Calculated properties

We ran SCAN+rVV10 on the (010) surface of YScInN3 (Pmmn) (7.1 Å film) and found that its EA is 2.4 eV.